Calculated properties

We ran hybrid DFT (HSE06) on the (010) RbGeF2Cl surface (P2_1/m) (12.0 Å film) and found that its calculated energy gap is 4.72 eV. We ran hybrid DFT (HSE06) on the (010) Zn4Au2Mg3 surface (C2/m) (6.4 Å film) and found that its calculated energy gap is 0.00 eV. When BiBaSbO4 (C2/m) is calculated with DD-PBE0, the calculated energy gap is 4.30 eV. We ran hybrid DFT (HSE06) on the (10-11) Al2SrGe2O8 surface (P-3) (11.9 Å film) and found that its calculated energy gap is 3.72 eV. We ran DFT-PBEsol on the (001) surface of Rh2MoO6 (P42/mnm) (18.0 Å film) and found that its calculated energy gap is 0.00 eV. When NiCoScGe2 (I-4m2) is calculated with DFT-PBEsol, the calculated energy gap is 0.00 eV. When Ni2TaTe2 (Pnma) is calculated with rVV10, the calculated energy gap is 0.00 eV. When a sheet of RhClI2 (C2/m) (1 layer) is calculated with DFT (LDA), the calculated energy gap is 1.16 eV.